Y diffusion via vacancies in titanium disilicide (TiSi<sub>2</sub>) [Fddd] (replacing titanium, with a titanium-site vacancy as its partner, axes labelled in order of increasing length a, b, c) was studied in r2SCAN, where its Bader charge of Y (in the lowest state) equals 1.38 e, its magnetic moment of Y (in the lowest state) equals 0 μB, its relaxation volume (in the lowest state) equals 12.6 Å³, its shortest Y-Si distance (in the lowest state) equals 2.68 Å and its shortest Y-Ti distance (in the lowest state) equals 3.17 Å.